At the r2SCAN level, the zinc indium gallium oxide Zn4InGaO7 (P63/mmc) shows a mean on-site interatomic force constant (IFC) for Zn of 170 N/m, a mean on-site interatomic force constant (IFC) for In of 271 N/m, a mean on-site interatomic force constant (IFC) for Ga of 322 N/m and a mean on-site interatomic force constant (IFC) for O of 208 N/m.
At the r2SCAN level, the sodium thallium fluoride Na5TlF8 (I-4) shows a mean on-site interatomic force constant (IFC) for Na of 60 N/m, a mean on-site interatomic force constant (IFC) for Tl of 268 N/m and a mean on-site interatomic force constant (IFC) for F of 81 N/m.
According to r2SCAN+U, the chromium niobium oxide CrNb2O6 (C2/c) has a mean on-site interatomic force constant (IFC) for Cr of 237 N/m, a mean on-site interatomic force constant (IFC) for Nb of 484 N/m and a mean on-site interatomic force constant (IFC) for O of 221 N/m.
At the r2SCAN+rVV10 level, MgInF3 (C2/m) shows a mean on-site interatomic force constant (IFC) for Mg of 213 N/m, a mean on-site interatomic force constant (IFC) for In of 56 N/m and a mean on-site interatomic force constant (IFC) for F of 104 N/m.
At the r2SCAN level, CuNbP2O8 (P21/m) shows a mean on-site interatomic force constant (IFC) for Cu of 124 N/m, a mean on-site interatomic force constant (IFC) for Nb of 528 N/m, a mean on-site interatomic force constant (IFC) for P of 945 N/m and a mean on-site interatomic force constant (IFC) for O of 341 N/m.
According to r2SCAN, Nd2O3 (Ia-3) has a mean on-site interatomic force constant (IFC) for Nd of 223 N/m and a mean on-site interatomic force constant (IFC) for O of 141 N/m.
According to r2SCAN, the silver copper scandium oxide AgCuSc2O4 (P-6m2) has a mean on-site interatomic force constant (IFC) for Ag of 128 N/m, a mean on-site interatomic force constant (IFC) for Cu of 171 N/m, a mean on-site interatomic force constant (IFC) for Sc of 237 N/m and a mean on-site interatomic force constant (IFC) for O of 205 N/m.
According to r2SCAN, the silver scandium sulfide AgScS2 (C2/m) has a mean on-site interatomic force constant (IFC) for Ag of 50 N/m, a mean on-site interatomic force constant (IFC) for Sc of 130 N/m and a mean on-site interatomic force constant (IFC) for S of 120 N/m.
At the r2SCAN+rVV10 level, Sb4Te3 (R-3m) shows a mean on-site interatomic force constant (IFC) for Sb of 78 N/m and a mean on-site interatomic force constant (IFC) for Te of 65 N/m.
At the r2SCAN level, PtSiSb (Pbca) shows a mean on-site interatomic force constant (IFC) for Pt of 226 N/m, a mean on-site interatomic force constant (IFC) for Si of 180 N/m and a mean on-site interatomic force constant (IFC) for Sb of 173 N/m.
According to r2SCAN+U, the cobalt manganese aluminum oxide CoMnAlO4 (P4122) has a mean on-site interatomic force constant (IFC) for Co of 195 N/m, a mean on-site interatomic force constant (IFC) for Mn of 335 N/m, a mean on-site interatomic force constant (IFC) for Al of 303 N/m and a mean on-site interatomic force constant (IFC) for O of 234 N/m.
At the r2SCAN+rVV10 level, W2CrSe2S4 (R3m) shows a mean on-site interatomic force constant (IFC) for Cr of 235 N/m, a mean on-site interatomic force constant (IFC) for W of 431 N/m, a mean on-site interatomic force constant (IFC) for Se of 149 N/m and a mean on-site interatomic force constant (IFC) for S of 222 N/m.
According to r2SCAN, CsUO2(NO3)3 (R-3c) has a mean on-site interatomic force constant (IFC) for Cs of 28 N/m, a mean on-site interatomic force constant (IFC) for U of 805 N/m, a mean on-site interatomic force constant (IFC) for N of 936 N/m and a mean on-site interatomic force constant (IFC) for O of 362 N/m.
At the r2SCAN+rVV10 level, MnTe2S6 (C2/m) shows a mean on-site interatomic force constant (IFC) for Mn of 188 N/m, a mean on-site interatomic force constant (IFC) for Te of 137 N/m and a mean on-site interatomic force constant (IFC) for S of 98 N/m.
At the r2SCAN+rVV10 level, the cesium palladium antimonide Cs2PdSb2 (Cmcm) shows a mean on-site interatomic force constant (IFC) for Cs of 25 N/m, a mean on-site interatomic force constant (IFC) for Pd of 98 N/m and a mean on-site interatomic force constant (IFC) for Sb of 101 N/m.
According to r2SCAN+rVV10, Ag2MgSnSe4 (I-4) has a mean on-site interatomic force constant (IFC) for Ag of 48 N/m, a mean on-site interatomic force constant (IFC) for Mg of 97 N/m, a mean on-site interatomic force constant (IFC) for Sn of 189 N/m and a mean on-site interatomic force constant (IFC) for Se of 117 N/m.
According to r2SCAN, RbLaSi(CN2)4 (I-4) has a mean on-site interatomic force constant (IFC) for Rb of 12 N/m, a mean on-site interatomic force constant (IFC) for La of 186 N/m, a mean on-site interatomic force constant (IFC) for Si of 613 N/m, a mean on-site interatomic force constant (IFC) for C of 920 N/m and a mean on-site interatomic force constant (IFC) for N of 554 N/m.
According to r2SCAN, the lanthanum bismuth aluminum oxide LaBiAl2O6 (Imm2) has a mean on-site interatomic force constant (IFC) for La of 184 N/m, a mean on-site interatomic force constant (IFC) for Bi of 189 N/m, a mean on-site interatomic force constant (IFC) for Al of 303 N/m and a mean on-site interatomic force constant (IFC) for O of 203 N/m.
According to r2SCAN, TiP2S6 (Fdd2) has a mean on-site interatomic force constant (IFC) for Ti of 184 N/m, a mean on-site interatomic force constant (IFC) for P of 374 N/m and a mean on-site interatomic force constant (IFC) for S of 159 N/m.
At the r2SCAN level, CoGaGe (P4/nmm) shows a mean on-site interatomic force constant (IFC) for Co of 140 N/m, a mean on-site interatomic force constant (IFC) for Ga of 126 N/m and a mean on-site interatomic force constant (IFC) for Ge of 152 N/m.
According to r2SCAN, A15 IrV3 has a mean on-site interatomic force constant (IFC) for V of 193 N/m and a mean on-site interatomic force constant (IFC) for Ir of 243 N/m.
At the r2SCAN+U level, CaTaWO6 (P42nm) shows a mean on-site interatomic force constant (IFC) for Ca of 157 N/m, a mean on-site interatomic force constant (IFC) for Ta of 469 N/m, a mean on-site interatomic force constant (IFC) for W of 523 N/m and a mean on-site interatomic force constant (IFC) for O of 225 N/m.
At the r2SCAN+U level, the aluminum chromium oxide AlCrO3 (R-3) shows a mean on-site interatomic force constant (IFC) for Al of 314 N/m, a mean on-site interatomic force constant (IFC) for Cr of 386 N/m and a mean on-site interatomic force constant (IFC) for O of 278 N/m.
At the r2SCAN level, the rubidium nickel sulfide Rb2Ni3S4 (Fmmm) shows a mean on-site interatomic force constant (IFC) for Rb of 28 N/m, a mean on-site interatomic force constant (IFC) for Ni of 186 N/m and a mean on-site interatomic force constant (IFC) for S of 145 N/m.
At the r2SCAN level, silicon(IV) sulfide (Pna21) shows a mean on-site interatomic force constant (IFC) for Si of 299 N/m and a mean on-site interatomic force constant (IFC) for S of 176 N/m.
According to r2SCAN, the silver platinum fluoride AgPtF6 (P-1) has a mean on-site interatomic force constant (IFC) for Ag of 158 N/m, a mean on-site interatomic force constant (IFC) for Pt of 842 N/m and a mean on-site interatomic force constant (IFC) for F of 150 N/m.
At the r2SCAN level, the copper gallium oxide CuGa5O8 (F-43m) shows a mean on-site interatomic force constant (IFC) for Cu of 78 N/m, a mean on-site interatomic force constant (IFC) for Ga of 273 N/m and a mean on-site interatomic force constant (IFC) for O of 221 N/m.
According to r2SCAN, NaGe2N3 (Cmc21) has a mean on-site interatomic force constant (IFC) for Na of 67 N/m, a mean on-site interatomic force constant (IFC) for Ge of 455 N/m and a mean on-site interatomic force constant (IFC) for N of 325 N/m.
According to r2SCAN, the lithium magnesium vanadium oxide LiMgVO4 (Cmcm) has a mean on-site interatomic force constant (IFC) for Li of 65 N/m, a mean on-site interatomic force constant (IFC) for Mg of 142 N/m, a mean on-site interatomic force constant (IFC) for V of 828 N/m and a mean on-site interatomic force constant (IFC) for O of 253 N/m.
At the r2SCAN level, the copper magnesium oxide Cu2MgO4 (I41/a) shows a mean on-site interatomic force constant (IFC) for Cu of 429 N/m, a mean on-site interatomic force constant (IFC) for Mg of 82 N/m and a mean on-site interatomic force constant (IFC) for O of 238 N/m.
According to r2SCAN, margarosanite (PbCa2Si3O9) has a mean on-site interatomic force constant (IFC) for Ca of 123 N/m, a mean on-site interatomic force constant (IFC) for Pb of 110 N/m, a mean on-site interatomic force constant (IFC) for Si of 735 N/m and a mean on-site interatomic force constant (IFC) for O of 303 N/m.
At the r2SCAN level, AgKP2O6 (P21/c) shows a mean on-site interatomic force constant (IFC) for K of 36 N/m, a mean on-site interatomic force constant (IFC) for Ag of 51 N/m, a mean on-site interatomic force constant (IFC) for P of 1009 N/m and a mean on-site interatomic force constant (IFC) for O of 370 N/m.